Computed values

crystal, case, functional, remark, adsorption energy (negative if bound) [eV]
SiH3(NMe2) adsorbed on amorphous InGaZnO4 with 6.9 OH per nm², molecularly adsorbed at 0.86 per nm², rev-vdW-DF2//r2SCAN+rVV10, "not checked against measurements; partly dissociated, with a bond stretched by over 18%; one small patch, and a learned potential made the glass; the surface is metastable, as it has a lower form", -1.09